- ordered Zr₀.₅Ti₀.₅O₂ (P2₁2₁2), -1.5% equibiaxial strain in (010), other strain components zero: PBE average nearest-neighbor distance ⟨dNN⟩ 1.954 Å, shortest Zr nearest-neighbour distance 2.020 Å, longest Zr–neighbour distance in the first coordination sphere 2.204 Å
- CrNiAs2Se6 (C2): LDA theoretical bandgap 0.0 eV